Calculated properties

Crystal & Space group & Method & Result \\
\hline
PdRh$_{2}$Sr$_{8}$ & P$\bar{1}$ & r2SCAN meta-GGA & Rh-site V$_{zz}$ -3.54 ×10²¹ V/m²; EFG asymmetry parameter η at the Rh site 0.32; Pd-site V$_{zz}$ -4.34 ×10²¹ V/m²; EFG asymmetry parameter η at the Pd site 0.92; absolute value of eQV_zz/h at the palladium nucleus 69.3 MHz; highest zero-field quadrupole resonance frequency of the Pd nuclei 18.6 MHz \\
C$_{18}$H$_{12}$AuS$_{12}$ & P$\bar{1}$ & r2SCAN+rVV10 & Au-site V$_{zz}$ 19.1 ×10²¹ V/m²; EFG asymmetry parameter η at the Au site 0.69; absolute value of eQV_zz/h at the gold nucleus 252 MHz; highest zero-field quadrupole resonance frequency of the Au nuclei 136 MHz \\
PtSn$_{2}$ & P2$_{1}$/c & r2SCAN meta-GGA & Pt-site V$_{zz}$ 8.00 ×10²¹ V/m²; EFG asymmetry parameter η at the Pt site 0.67 \\
La4IrTe3 & Cmmm & r2SCAN+rVV10 & Ir-site V$_{zz}$ -40.7 ×10²¹ V/m²; EFG asymmetry parameter η at the Ir site 0.22; absolute value of eQV_zz/h at the iridium nucleus 803 MHz; highest zero-field quadrupole resonance frequency of the Ir nuclei 405 MHz \\
ordered AuBSe$_{1.5}$S$_{0.5}$ & C2 & r2SCAN meta-GGA & Au-site V$_{zz}$ 21.4 ×10²¹ V/m²; EFG asymmetry parameter η at the Au site 0.49; absolute value of eQV_zz/h at the gold nucleus 283 MHz; highest zero-field quadrupole resonance frequency of the Au nuclei 147 MHz \\
Ag$_{4}$AuZn & Amm2 & r2SCAN meta-GGA & Au-site V$_{zz}$ -6.20 ×10²¹ V/m²; EFG asymmetry parameter η at the Au site 0.05; absolute value of eQV_zz/h at the gold nucleus 82.0 MHz; highest zero-field quadrupole resonance frequency of the Au nuclei 41.0 MHz \\
Hf$_{5}$Ni$_{2}$Pt & Ibam & r2SCAN meta-GGA & Pt-site V$_{zz}$ 19.2 ×10²¹ V/m²; EFG asymmetry parameter η at the Pt site 0.82 \\
GePtSc & P6$_{3}$mc & r2SCAN meta-GGA & Pt-site V$_{zz}$ 14.1 ×10²¹ V/m²; EFG asymmetry parameter η at the Pt site 0.00 \\
IrLa$_{2}$Ni$_{3}$P$_{4}$ & P$\bar{4}$m2 & r2SCAN meta-GGA & Ir-site V$_{zz}$ -13.1 ×10²¹ V/m²; EFG asymmetry parameter η at the Ir site 0.00 \\
LaSiV & P4/nmm & r2SCAN meta-GGA & La-site V$_{zz}$ -4.35 ×10²¹ V/m²; EFG asymmetry parameter η at the La site 0.08; absolute value of eQV_zz/h at the lanthanum nucleus 21.7 MHz; highest zero-field quadrupole resonance frequency of the La nuclei 4.64 MHz; V-site V$_{zz}$ 1.05 ×10²¹ V/m²; EFG asymmetry parameter η at the V site 0.05 \\
AuPtRhY & Pmmm & r2SCAN meta-GGA & Au-site V$_{zz}$ -13.7 ×10²¹ V/m²; EFG asymmetry parameter η at the Au site 0.06; absolute value of eQV_zz/h at the gold nucleus 181 MHz; highest zero-field quadrupole resonance frequency of the Au nuclei 90.7 MHz \\
B$_{2}$Ca$_{2}$InIr$_{5}$ & P4/mbm & r2SCAN meta-GGA & B-site V$_{zz}$ -0.27 ×10²¹ V/m²; EFG asymmetry parameter η at the B site 0.81 \\
Au$_{4}$BiIn & F$\bar{4}$3m & r2SCAN meta-GGA & Au-site V$_{zz}$ -25.4 ×10²¹ V/m²; EFG asymmetry parameter η at the Au site 0.00; absolute value of eQV_zz/h at the gold nucleus 336 MHz; highest zero-field quadrupole resonance frequency of the Au nuclei 168 MHz \\
V2Ni5Ir2 & P-1 & r2SCAN meta-GGA & Ir-site V$_{zz}$ -7.78 ×10²¹ V/m²; EFG asymmetry parameter η at the Ir site 0.99 \\
Y3RhPt2ZnIn2 & Amm2 & r2SCAN meta-GGA & Pt-site V$_{zz}$ 32.6 ×10²¹ V/m²; EFG asymmetry parameter η at the Pt site 0.20 \\
Pd3AuO6 & Cmmm & r2SCAN meta-GGA & Au-site V$_{zz}$ -19.9 ×10²¹ V/m²; EFG asymmetry parameter η at the Au site 0.48; absolute value of eQV_zz/h at the gold nucleus 263 MHz; highest zero-field quadrupole resonance frequency of the Au nuclei 137 MHz \\
HgPd3O6 & Cmmm & r2SCAN meta-GGA & Hg-site V$_{zz}$ -21.8 ×10²¹ V/m²; EFG asymmetry parameter η at the Hg site 0.43; absolute value of eQV_zz/h at the mercury nucleus 204 MHz; highest zero-field quadrupole resonance frequency of the Hg nuclei 105 MHz \\
Cl$_{6}$HgSbTl & P$\bar{3}$1c & r2SCAN+rVV10 & Hg-site V$_{zz}$ 0.46 ×10²¹ V/m²; EFG asymmetry parameter η at the Hg site 0.00; absolute value of eQV_zz/h at the mercury nucleus 4.33 MHz; highest zero-field quadrupole resonance frequency of the Hg nuclei 2.16 MHz \\
Ba$_{2}$LaMg & P4mm & r2SCAN meta-GGA & La-site V$_{zz}$ 9.34 ×10²¹ V/m²; EFG asymmetry parameter η at the La site 0.00; absolute value of eQV_zz/h at the lanthanum nucleus 46.5 MHz; highest zero-field quadrupole resonance frequency of the La nuclei 9.97 MHz; Mg-site V$_{zz}$ -0.07 ×10²¹ V/m²; EFG asymmetry parameter η at the Mg site 0.00 \\
Ir$_{2}$O$_{12}$RuSr$_{6}$ & C2/m & r2SCAN meta-GGA & Ir-site V$_{zz}$ -15.4 ×10²¹ V/m²; EFG asymmetry parameter η at the Ir site 0.04 \\
ordered AuSn$_{0.5}$Ge$_{0.5}$ & R$\bar{3}$m & r2SCAN meta-GGA & Au-site V$_{zz}$ 3.16 ×10²¹ V/m²; EFG asymmetry parameter η at the Au site 0.08; absolute value of eQV_zz/h at the gold nucleus 41.7 MHz; highest zero-field quadrupole resonance frequency of the Au nuclei 20.9 MHz \\
AuBa$_{4}$In$_{2}$ & I4/mmm & r2SCAN meta-GGA & Au-site V$_{zz}$ -5.74 ×10²¹ V/m²; EFG asymmetry parameter η at the Au site 0.00 \\
AuBi$_{5}$Sr$_{8}$ & I$\bar{4}$ & r2SCAN+rVV10 & Au-site V$_{zz}$ -3.82 ×10²¹ V/m²; EFG asymmetry parameter η at the Au site 0.00; absolute value of eQV_zz/h at the gold nucleus 50.6 MHz; highest zero-field quadrupole resonance frequency of the Au nuclei 25.3 MHz \\
La6PdAu2N & P21/c & r2SCAN meta-GGA & Au-site V$_{zz}$ 16.4 ×10²¹ V/m²; EFG asymmetry parameter η at the Au site 0.84; absolute value of eQV_zz/h at the gold nucleus 217 MHz; highest zero-field quadrupole resonance frequency of the Au nuclei 121 MHz \\